DFT results

* GaP:Mg (N_Mg = 1.2×10¹⁵ cm⁻³, ε = +0.52%): VASP (r2SCAN) impurity ionization energy 45.3 meV, rms radial extent 2.47 nm
* silicon containing 1.5×10¹³ gallium atoms/cm³ and strained by +0.42%: VASP (r2SCAN) impurity ionization energy 41.7 meV, freeze-out temperature 50.5 K